{"compound": "CeBaTl2Se4", "space_group": "P2/m, monoclinic", "method": "r2SCAN+rVV10", "energy spacing of the two uppermost valence bands [eV]": 0.72}
{"compound": "C14H10Li2O6", "space_group": "P2_1/c, monoclinic", "method": "r2SCAN+rVV10", "energy spacing of the two uppermost valence bands [eV]": 0.00}
{"compound": "C16H10Br12", "space_group": "P-1, triclinic", "method": "r2SCAN+rVV10", "energy spacing of the two uppermost valence bands [eV]": 0.56}
{"compound": "NaLuRuH6", "space_group": "F-43m", "method": "r²SCAN", "energy spacing of the two uppermost valence bands [eV]": 0.00}
{"compound": "TiK3S3", "space_group": "C2/m, monoclinic", "method": "r2SCAN+rVV10", "energy spacing of the two uppermost valence bands [eV]": 2.40}
{"compound": "RbPbLaBr6", "space_group": "P-31c", "method": "r2SCAN+rVV10", "energy spacing of the two uppermost valence bands [eV]": 0.00}
{"compound": "Na2NbO6As", "space_group": "C2/c, monoclinic", "method": "r²SCAN", "energy spacing of the two uppermost valence bands [eV]": 0.00}
{"compound": "CsH2I", "space_group": "Pmmn, orthorhombic", "method": "r2SCAN+rVV10", "energy spacing of the two uppermost valence bands [eV]": 0.00}
{"compound": "WZrCaO6", "space_group": "P-31c, trigonal", "method": "r²SCAN", "energy spacing of the two uppermost valence bands [eV]": 0.00}
{"compound": "Cu2AgLiBr4", "space_group": "I-42m, tetragonal", "method": "r2SCAN+rVV10", "energy spacing of the two uppermost valence bands [eV]": 0.00}
{"compound": "MoK2OS3", "space_group": "Pnma, orthorhombic", "method": "r2SCAN+rVV10", "energy spacing of the two uppermost valence bands [eV]": 0.00}
{"compound": "Cs2LiYB6H24", "space_group": "Fm-3, cubic", "method": "r²SCAN", "energy spacing of the two uppermost valence bands [eV]": 0.00}
{"compound": "InSb", "space_group": "P4_2/mnm, tetragonal", "method": "r2SCAN+rVV10", "energy spacing of the two uppermost valence bands [eV]": 0.00}
{"compound": "C12H9N3O2S", "space_group": "P-1, triclinic", "method": "r2SCAN+rVV10", "energy spacing of the two uppermost valence bands [eV]": 0.00}
{"compound": "Zr2AgNa3Se6", "space_group": "C2/m, monoclinic", "method": "r²SCAN", "energy spacing of the two uppermost valence bands [eV]": 0.34}
{"compound": "AgCs3F6", "space_group": "I4/mmm, tetragonal", "method": "r²SCAN", "energy spacing of the two uppermost valence bands [eV]": 0.35}
{"compound": "TaPb2K3S6", "space_group": "C2/m, monoclinic", "method": "r2SCAN+rVV10", "energy spacing of the two uppermost valence bands [eV]": 1.01}
{"compound": "C6H16I2N2Pd", "space_group": "C2/c, monoclinic", "method": "r2SCAN+rVV10", "energy spacing of the two uppermost valence bands [eV]": 0.01}
{"compound": "GaSnO4B", "space_group": "Pnma, orthorhombic", "method": "r²SCAN", "energy spacing of the two uppermost valence bands [eV]": 0.23}
{"compound": "π-ErBO3", "method": "r²SCAN", "energy spacing of the two uppermost valence bands [eV]": 0.00}
{"compound": "ScY2Na3Se6", "space_group": "C2/m, monoclinic", "method": "r2SCAN+rVV10", "energy spacing of the two uppermost valence bands [eV]": 0.00}
{"compound": "Sr2ScAlO5", "space_group": "Cmc21", "method": "r²SCAN", "energy spacing of the two uppermost valence bands [eV]": 0.05}
{"compound": "C10H11N3O2S", "space_group": "Cc", "method": "r2SCAN+rVV10", "energy spacing of the two uppermost valence bands [eV]": 0.00}
{"compound": "BiSr2SbO6", "space_group": "P2_1/c, monoclinic", "method": "r²SCAN", "energy spacing of the two uppermost valence bands [eV]": 0.00}
{"compound": "Ca2O3H2", "space_group": "P-3m1, trigonal", "method": "r2SCAN+rVV10", "energy spacing of the two uppermost valence bands [eV]": 0.00}
{"compound": "CaP", "space_group": "P-6m2, hexagonal", "method": "r²SCAN", "energy spacing of the two uppermost valence bands [eV]": 0.00}
{"compound": "Sn4AlSe6", "space_group": "P1, triclinic", "method": "r2SCAN+rVV10", "energy spacing of the two uppermost valence bands [eV]": 0.59}
{"compound": "C20H18N8NiS4", "space_group": "P-1, triclinic", "method": "r2SCAN+rVV10", "energy spacing of the two uppermost valence bands [eV]": 0.80}
{"compound": "C15H11Br2N3Zn", "space_group": "C2/c", "method": "r2SCAN+rVV10", "energy spacing of the two uppermost valence bands [eV]": 0.00}
{"compound": "Np3KCs2O12", "space_group": "R-3m, rhombohedral", "method": "r²SCAN", "energy spacing of the two uppermost valence bands [eV]": 0.23}
{"compound": "Sn2AgBrCl4", "space_group": "C2/m, monoclinic", "method": "r2SCAN+rVV10", "energy spacing of the two uppermost valence bands [eV]": 0.30}
{"compound": "C18H18S4", "space_group": "P2_1/c, monoclinic", "method": "r2SCAN+rVV10", "energy spacing of the two uppermost valence bands [eV]": 0.00}